Calculated properties

Crystal, Symmetry, Case, Theory, Remark, Result, measured
PtS₂, P3̄m1, -, HSE06+D3, -, calculated least direct gap 1.42 eV; density 8.42 g/cm³; energy above competing phases -47 meV/atom, "density = 7.66 g/cm³ (hexagonal, powder)"
Gd(CN2)F, Cmcm, -, HSE06, -, calculated band gap 4.03 eV, -
Ti₂SiN, P6₃/mmc, -, isotropic Eliashberg theory in r²SCAN, -, superconducting temperature by isotropic Eliashberg theory 0.0 K, -
In₃SbSe₆, C2/m, -, r²SCAN+rVV10, -, formation energy -0.55 eV per atom, -
Zr₄Zn₂O, C2/m, -, r2SCAN, -, formation energy -1.02 eV per atom, -
CuAu-ordered GaAlAs₂, P4̄m2, -, r²SCANh, -, static dielectric constant 11.2, -
Hf₂Zn, I4/mmm, -, r²SCAN+rVV10, -, volume 19.3 Å³ per atom, -
Ga₂SeS, P3m1, (101̄4) surface plane, r²SCAN+rVV10, perhaps lowered by a distortion, surface energy 0.32 J/m², -
NaLaScSbO₆, Pc, -, HSE06, -, calculated band gap 5.73 eV, -
Y₆Pt₂C, P2₁/c, temperature: 300, "Boltzmann equation in PET-OMat, on a structure that the potential relaxed and DFT didn't", "without scattering by electrons; metallic, and in good metals electrons carry most of the heat; the lattice part leaves out scattering by electrons, so may be too high", lattice thermal conductivity along b at 300 K by the Boltzmann equation in a learned potential 0.95 W/(m K); lattice thermal conductivity along c at 300 K by the Boltzmann equation in a learned potential 0.92 W/(m K), -
LaErO₃, Pnma, -, Boltzmann equation in r²SCAN, -, "share of the lattice thermal conductivity that is tunnelling between modes at 300 K by the Boltzmann equation in r2SCAN 22.45 %; ratio of the best direction's lattice thermal conductivity to the worst's at 300 K by the Boltzmann equation in r2SCAN 1.07; lattice thermal conductivity in r2SCAN at 300 K in the worst direction 2.14 W/(m K); mean width of the phonons, as a share of their frequency, at 300 K by the Boltzmann equation in r2SCAN 5.31 %; mean lattice thermal conductivity at 300 K by the Boltzmann equation in r2SCAN 2.20 W/(m K)", -
Sr₂La₂O₅, C2/c, -, r2SCAN, -, volume 17.5 Å³ per atom, -
Li₂Nb₄O₁₁, C2/c, -, r²SCANh, -, magnetic moment 0.00 μB per atom, -
LaRhAl6, P4/mmm, -, r²SCAN with the coupling to phonons, -, "Sommerfeld coefficient γ in r2SCAN, with any correction for spin-orbit coupling 6.95 mJ/(mol K²)", -
MgCdSn₂P₄, I4̄, -, r²SCAN+rVV10, -, density 4.14 g/cm³; energy above competing phases -1 meV/atom; cohesive energy 3.31 eV/atom, -
Li₄Mn₃V₃W₂O₁₆, Cm, "gap: own, wavelength: 589, thickness: 500", r²SCAN+U with independent particles and r²SCAN+U's gap, -, absorption coefficient at 589 nm 13.31 per μm; limiting solar efficiency of a film 500 nm thick 22.8 %; electronic permittivity by independent particles 6.05, -
FeV2O6, C2/c, -, r²SCAN+U, -, free path beyond which half of the heat is carried at 300 K by the Boltzmann equation in r2SCAN+U 4.2 nm; share of the heat-carrying phonons' scattering that is by four-phonon collisions at 300 K by the Boltzmann equation in r2SCAN+U 22.0 %, -
Ba4ZnO, Immm, (110) surface, r2SCAN, perhaps lowered by a distortion, surface energy 0.39 J/m², -
K2MgGeTe4, I-42m, (110) surface, r²SCAN+rVV10, -, ionization energy 3.50 eV, -
ZnGeAsP, I2₁2₁2₁, -, HSEsol, -, magnetic moment 0.00 μB per atom, -
HfZr₅N₃, Cmmm, -, r²SCAN with the coupling to phonons, -, Sommerfeld coefficient γ in r2SCAN 12.70 mJ/(mol K²), -
ScRu₄Sn₃, I4/mmm, -, r2SCAN, -, density 10.29 g/cm³; energy above competing phases -14 meV/atom; cohesive energy 5.25 eV/atom; states at Fermi level 0.18 per eV per atom, -
Ca₂PBr, R3̄m, (101̄7) surface plane, r²SCAN+rVV10, -, surface energy 0.60 J/m², -
PbB₄O₇, Pmn2₁, -, Boltzmann equation in r²SCAN, -, "share of the lattice thermal conductivity that is tunnelling between modes at 300 K by the Boltzmann equation in r2SCAN 5.25 %; ratio of the best direction's lattice thermal conductivity to the worst's at 300 K by the Boltzmann equation in r2SCAN 1.65; lattice thermal conductivity in its worst direction at 300 K by the Boltzmann equation in r2SCAN 6.41 W/(m K); mean width of the phonons, as a share of their frequency, at 300 K by the Boltzmann equation in r2SCAN 0.89 %; mean lattice thermal conductivity in r2SCAN at 300 K 8.98 W/(m K)", -
La₆WO₁₂, R3̄, -, r2SCAN, -, volume 16.0 Å³ per atom, -
ZrCoBi, F4̄3m, -, r2SCAN, -, formation energy -0.42 eV per atom, -
VIr3, Pm-3m, (111) surface, r2SCAN, -, work function 5.41 eV, -
ZnAlPSe, R3m, -, r²SCAN+rVV10, -, bulk modulus 79 GPa, -
Cu₃RuO₆, R3̄, -, "r²SCAN, with independent particles", -, film's extinction coefficient k at 248 nm 1.33; film's refractive index n at 248 nm 1.70, -
Ta2Cr, I4/mmm, (110) surface, r²SCAN+rVV10, -, work function 4.79 eV, -
CaIn₂O₄, Pnma, -, DD-r²SCANH with spin-orbit coupling, -, excess of the least direct gap over the band gap by DD-r2SCANH 0.00 eV, -
FeCo₅Ga₂, I4/mmm, -, PBEsol, -, mean spin polarisation of a current that phonons alone scatter 91 %; largest spin polarisation along any direction of a current that phonons alone scatter 95 %; size of the mean spin polarisation of a current that phonons alone scatter 91 %; phonon-limited resistivity at 300 K along the best direction 8.31 μΩ cm, -